Computed values

| Crystal | Case | Functional | Remark | Bader charge of the reacting Ni atom at the transition state [e] | Bader charge of the reacting O atom at the transition state [e] | Bader charge of the reacting S atom at the transition state [e] | Bader charge of the reacting Cl atom at the transition state [e] |
|---|---|---|---|---|---|---|---|
| NiO(100) at zero adsorbate coverage | etch step SOCl2(g) → Cl (on 1 Ni) + SOCl (on 2 Ni and 1 O), with the surface's Ni-O parted (SOCl2 breaking its S-Cl bond), 1.38 nm² cell | r2SCAN+rVV10 | no Hubbard U; the saddle covers only a later part of the step; the saddle may be that of another motion | 1.22 | -1.34 | 2.20 | -0.67 |